First-principles data

Compound	Space group	System	Method	Remark	Result
cubic TaN	Fm-3m, no. 225	freestanding 0.22 nm thick membrane with (100) surface orientation, made, 1 atomic layer, 300 K, current along [001]	r2SCAN meta-GGA	not checked against measurements; magnetic here, unlike the bulk, perhaps spuriously	ballistic conductance per unit width at E − E<sub>F</sub> = -0.2 eV 3.88 G₀/nm; ballistic conductance per unit width at E − E<sub>F</sub> = -0.1 eV 4.30 G₀/nm; ballistic conductance per unit width at E − E<sub>F</sub> = +0.1 eV 4.98 G₀/nm; ballistic conductance per unit width at E − E<sub>F</sub> = +0.2 eV 5.29 G₀/nm
Ru	P63/mmc	free-standing 1.17 nm thick (10-10) film, 10 atomic layers, both faces Ru-terminated and cut 0.78 Å above the next layer, with 8.7 H atoms/nm² adsorbed in an ordered layer on the top face, 300 K, current along [0001]	RPBE on rescaled r²SCAN geometries	not checked against measurements; functionals differ widely on its moments	ballistic electrical conductance per unit transverse length 14.2 G₀/nm; Sharvin conductance per unit area 0.930 ×10¹⁵ S/m²; ballistic conductance per area normalized to the bulk value 0.564; bulk-normalized conductivity (CRTA, same τ as bulk) 0.308; majority-spin fraction of the ballistic conductance 51 %; ballistic conductance relative to the clean film along the same crystal direction 0.851
cubic CoSi	P2<sub>1</sub>3, no. 198	freestanding 0.76 nm thick membrane with (111) surface orientation, made, 12 atomic layers, unlike faces with the top one Co-terminated and cut 0.71 Å above the next Si layer, with 3 F atoms/nm² adsorbed in an ordered layer on the top face, 300 K, current along [1-21]	r2SCAN meta-GGA	not checked against measurements; magnetic here, unlike the bulk, perhaps spuriously; functionals differ widely on its moments	ballistic conductance per unit width at E − E<sub>F</sub> = -0.2 eV 1.25 G₀/nm; ballistic conductance per unit width at E − E<sub>F</sub> = -0.1 eV 1.21 G₀/nm; ballistic conductance per unit width at E − E<sub>F</sub> = +0.1 eV 2.32 G₀/nm; ballistic conductance per unit width at E − E<sub>F</sub> = +0.2 eV 2.88 G₀/nm
orthorhombic PdSi	Pnma, no. 62	freestanding 1.12 nm thick membrane with (100) surface orientation, made, 16 atomic layers, both faces Si-terminated and cut 0.97 Å above the next Pd layer, 300 K, current along [001]	RPBE on rescaled r²SCAN geometries	not checked against measurements	ballistic conductance per unit width at E − E<sub>F</sub> = -0.2 eV 3.44 G₀/nm; ballistic conductance per unit width at E − E<sub>F</sub> = -0.1 eV 4.37 G₀/nm; ballistic conductance per unit width at E − E<sub>F</sub> = +0.1 eV 6.20 G₀/nm; ballistic conductance per unit width at E − E<sub>F</sub> = +0.2 eV 6.11 G₀/nm
tetragonal Ru<sub>2</sub>Al<sub>3</sub>	I4/mmm, no. 139	freestanding 0.87 nm thick membrane with (110) surface orientation, made, 4 atomic layers, 300 K, current along [1-10]	r2SCAN meta-GGA	not checked against measurements	ballistic electrical conductance per unit transverse length 5.99 G₀/nm; Sharvin conductance per unit area 0.534 ×10¹⁵ S/m²; ballistic conductance per area normalized to the bulk value 1.04; bulk-normalized conductivity (CRTA, same τ as bulk) 0.713
cubic OsAl	Pm-3m, no. 221	freestanding 0.45 nm thick membrane with (100) surface orientation, made, 3 atomic layers, both faces Al-terminated, 300 K, current along [010]	r2SCAN meta-GGA	not checked against measurements; the relaxation wasn't fully converged; magnetic here, unlike the bulk, perhaps spuriously	ballistic conductance per unit width at E − E<sub>F</sub> = -0.2 eV 3.99 G₀/nm; ballistic conductance per unit width at E − E<sub>F</sub> = -0.1 eV 3.88 G₀/nm; ballistic conductance per unit width at E − E<sub>F</sub> = +0.1 eV 3.54 G₀/nm; ballistic conductance per unit width at E − E<sub>F</sub> = +0.2 eV 3.48 G₀/nm
Pt2Al3	P-3m1	free-standing 0.85 nm thick (01-12) film, 12 atomic layers, 300 K, current along [01-1-1]	r2SCAN meta-GGA	not checked against measurements	ballistic electrical conductance per unit transverse length 3.56 G₀/nm; Sharvin conductance per unit area 0.326 ×10¹⁵ S/m²; ballistic conductance per area normalized to the bulk value 0.741; bulk-normalized conductivity (CRTA, same τ as bulk) 0.408
cubic Ag	Fm-3m, no. 225	freestanding 1.19 nm thick membrane with (111) surface orientation, made, 5 atomic layers, with 6.9 Cl atoms/nm² adsorbed in an ordered layer on the top face, 300 K, current along [10-1]	r2SCAN meta-GGA	not checked against measurements; the adsorbed atoms are so close that they probably repel and overlap	ballistic conductance per unit width at E − E<sub>F</sub> = -0.2 eV 10.3 G₀/nm; ballistic conductance per unit width at E − E<sub>F</sub> = -0.1 eV 10.1 G₀/nm; ballistic conductance per unit width at E − E<sub>F</sub> = +0.1 eV 9.77 G₀/nm; ballistic conductance per unit width at E − E<sub>F</sub> = +0.2 eV 9.28 G₀/nm
cubic Mo	Im-3m, no. 229	freestanding 1.18 nm thick membrane with (111) surface orientation, made, 13 atomic layers, with 5.8 Cl atoms/nm² adsorbed in an ordered layer on the top face, 300 K, current along [1-21]	PBEsol on rescaled r²SCAN geometries	not checked against measurements	ballistic electrical conductance per unit transverse length 6.80 G₀/nm; Sharvin conductance per unit area 0.448 ×10¹⁵ S/m²; ballistic conductance per area normalized to the bulk value 0.351; bulk-normalized conductivity (CRTA, same τ as bulk) 0.117; ballistic conductance relative to the clean film along the same crystal direction 0.885
TiSi2	Fddd	free-standing 2.98 nm thick (001) film, with a the shortest axis and c the longest, 14 atomic layers, with 5.1 N atoms/nm² adsorbed in an ordered layer on the top face, 300 K, current along [1-10]	PBEsol on rescaled r²SCAN geometries	not checked against measurements; functionals differ widely on its moments	ballistic conductance per unit width at E − E<sub>F</sub> = -0.2 eV 20.8 G₀/nm; ballistic conductance per unit width at E − E<sub>F</sub> = -0.1 eV 19.2 G₀/nm; ballistic conductance per unit width at E − E<sub>F</sub> = +0.1 eV 17.3 G₀/nm; ballistic conductance per unit width at E − E<sub>F</sub> = +0.2 eV 17.7 G₀/nm
orthorhombic HfSi<sub>2</sub>	Cmcm, no. 63	freestanding 1.7 nm thick membrane with (010) surface orientation, made, 11 atomic layers, both faces Si-terminated and cut 2.10 Å above the next Hf layer, 300 K, current along [001]	PBEsol + non-self-consistent spin-orbit coupling on rescaled r²SCAN geometries	not checked against measurements	ballistic electrical conductance per unit transverse length 11.1 G₀/nm; Sharvin conductance per unit area 0.509 ×10¹⁵ S/m²; ballistic conductance per area normalized to the bulk value 1.22; bulk-normalized conductivity (CRTA, same τ as bulk) 1.07
trigonal Pd<sub>2</sub>Al<sub>3</sub>	P-3m1, no. 164	freestanding 1.17 nm thick membrane with (10-10) surface orientation, made, 10 atomic layers, both faces Al-terminated, 300 K, current along [1-210]	r2SCAN meta-GGA	not checked against measurements	ballistic electrical conductance per unit transverse length 6.64 G₀/nm; Sharvin conductance per unit area 0.440 ×10¹⁵ S/m²; ballistic conductance per area normalized to the bulk value 0.818; bulk-normalized conductivity (CRTA, same τ as bulk) 0.711
cubic W	Im-3m, no. 229	freestanding 1.12 nm thick membrane with (110) surface orientation, made, 5 atomic layers, with 7 N atoms/nm² adsorbed in an ordered layer on the top face, 300 K, current along [001]	PBEsol on rescaled r²SCAN geometries	not checked against measurements	ballistic conductance per unit width at E − E<sub>F</sub> = -0.2 eV 12.5 G₀/nm; ballistic conductance per unit width at E − E<sub>F</sub> = -0.1 eV 12.8 G₀/nm; ballistic conductance per unit width at E − E<sub>F</sub> = +0.1 eV 11.4 G₀/nm; ballistic conductance per unit width at E − E<sub>F</sub> = +0.2 eV 11.7 G₀/nm
WC	P-6m2	free-standing 0.71 nm thick (0001) film, 5 atomic layers, both faces W-terminated, with 6.8 H atoms/nm² adsorbed in an ordered layer on the top face, 300 K, current along [1-100]	PBEsol + non-self-consistent spin-orbit coupling on rescaled r²SCAN geometries	not checked against measurements	ballistic conductance per unit width at E − E<sub>F</sub> = -0.2 eV 5.98 G₀/nm; ballistic conductance per unit width at E − E<sub>F</sub> = -0.1 eV 6.20 G₀/nm; ballistic conductance per unit width at E − E<sub>F</sub> = +0.1 eV 5.97 G₀/nm; ballistic conductance per unit width at E − E<sub>F</sub> = +0.2 eV 5.91 G₀/nm
trigonal Ni<sub>2</sub>Al<sub>3</sub>	P-3m1, no. 164	freestanding 0.4 nm thick membrane with (11-20) surface orientation, made, 2 atomic layers, 300 K, current along [1-100]	r2SCAN meta-GGA	not checked against measurements	ballistic conductance per unit width at E − E<sub>F</sub> = -0.2 eV 6.52 G₀/nm; ballistic conductance per unit width at E − E<sub>F</sub> = -0.1 eV 6.54 G₀/nm; ballistic conductance per unit width at E − E<sub>F</sub> = +0.1 eV 5.13 G₀/nm; ballistic conductance per unit width at E − E<sub>F</sub> = +0.2 eV 4.69 G₀/nm